Simulation summary

When Fe4Co5Pt (No. 65) (-0.5% uniaxial deformation along [001]) is calculated with DFT (LDA), the DOS near E_F (about ±0.2 eV) is 1.052 states/eV per atom, the spin polarization around the Fermi energy is -62.55 % and the max. atomic spin moment m_s is 2.612 Bohr magnetons.
We ran RPBE on Pt2GeSi (Pmc21) and found that its DOS near E_F (about ±0.2 eV) is 0.231 states/eV per atom.
We ran PBE+D3(BJ)+SOC on Li4Na2HgPb (No. 123) (+1.6% (001) biaxial strain, out-of-plane dimension fixed) and found that its DOS near E_F (about ±0.2 eV) is 0.410 states/eV per atom.
When PdNiGe2 (No. 31) (+0.5% uniaxial deformation along [001]) is calculated with DFT (LDA), the DOS near E_F (about ±0.2 eV) is 0.337 states/eV per atom.
When WNbCN (Pmm2) (on the lattice of TaNbCN) is calculated with DFT-PBE, the DOS near E_F (about ±0.2 eV) is 0.126 states/eV per atom.
We ran DFT-PBEsol on HfTi2TaSi4 (No. 47) (under an applied pressure of 8 GPa) and found that its DOS near E_F (about ±0.2 eV) is 0.523 states/eV per atom.
We ran DFT-PBEsol on Fe2GaN (No. 4) (biaxial ε_∥ = +3%, (010) plane) and found that its DOS near E_F (about ±0.2 eV) is 0.623 states/eV per atom, its spin polarization around the Fermi energy is -47.82 %, its max. atomic spin moment m_s is 1.718 Bohr magnetons, its elastic strain energy is 13.91 meV per atom and its mean in-plane stress σ_∥ (positive = tensile) is 6.268 GPa.
When ZrHfCN (No. 8) (in the TiHfCN lattice) is calculated with DFT-PBE, the DOS near E_F (about ±0.2 eV) is 0.219 states/eV per atom.
We ran vdW-DF-cx on RuVO4 (No. 65) and found that its DOS near E_F (about ±0.2 eV) is 0.576 states/eV per atom.
When Mn2AuZn (No. 123) is calculated with LDA (VWN) (remark: not the ground state), the DOS near E_F (about ±0.2 eV) is 0.725 states/eV per atom, the Fermi-surface average of v_F is 3.757 10⁵ m/s, the spin polarization around the Fermi energy is -47.73 % and the max. atomic spin moment m_s is 3.535 Bohr magnetons.
We ran DFT-PBEsol on PdFe (No. 123) (in the NiFe lattice) and found that its DOS near E_F (about ±0.2 eV) is 0.992 states/eV per atom, its spin polarization around the Fermi energy is 15.11 % and its max. atomic spin moment m_s is 1.627 Bohr magnetons. Experiment gives unstrained PdFe (CuAu (L1_0) type, ordered, P4/mmm) an ordered moment of 2.9 μB (for Fe, extrapolated to 0 K, neutron diffraction and magnetization).
We ran DFT-r2SCAN on Fe4CoPt2Ni (No. 160) and found that its DOS near E_F (about ±0.2 eV) is 0.854 states/eV per atom, its spin polarization around the Fermi energy is -69.96 % and its max. atomic spin moment m_s is 3.144 Bohr magnetons.